Simulation summary

r2SCAN+U predicts that monoclinic Cr2V3O6 (space group #12) has a total magnetic moment per atom of 0.0 μB/atom.

r2SCAN predicts that tetragonal Pa2Ru2Sn (space group #141) has a total magnetic moment per atom of 0.0 μB/atom.

r2SCAN predicts that orthorhombic CeNiP2 (space group #25) has a total magnetic moment per atom of 0.0 μB/atom.

r2SCAN predicts that quadruple perovskite CaCu3Ti4O12 has a total magnetic moment per atom of 0.0 μB/atom.

r2SCAN predicts that tetragonal NiGa5 (space group #140) has a total magnetic moment per atom of 0.0 μB/atom.

PBE predicts that LaY2ScO6 (space group P-1) has a total magnetic moment per atom of 0.0 μB/atom.

r2SCAN predicts that tetragonal LiLaRhO4 (space group #140) has a total magnetic moment per atom of 0.0 μB/atom.

r2SCAN gives orthorhombic Ba2Cd3Bi4 (space group #64) a total magnetic moment per atom of 0.0 μB/atom.

r2SCAN+rVV10 predicts that monoclinic TaSiICl7 (space group #6) has a total magnetic moment per atom of 0.0 μB/atom.

r2SCAN+U gives hexagonal CrMoCl6 (space group #189) a total magnetic moment per atom of 0.0 μB/atom.

PBE predicts that tetragonal Zr8Fe3Sb (space group #89) has a total magnetic moment per atom of 0.0 μB/atom.

r2SCAN+U gives BeMnSiO4 (space group Pc) a total magnetic moment per atom of 0.0 μB/atom.

r2SCAN+rVV10 gives tetragonal HoYO2Br2 (space group #85) (remark: 4f moments left out) a total magnetic moment per atom of 0.0 μB/atom.

PBE gives cubic BiSbO3 (space group #216) a total magnetic moment per atom of 0.0 μB/atom.

r2SCAN predicts that hexagonal Cr2Ru2C (space group #194) has a total magnetic moment per atom of 0.0 μB/atom.

r2SCAN predicts that trigonal NiAuPbSn (space group #156) has a total magnetic moment per atom of 0.0 μB/atom.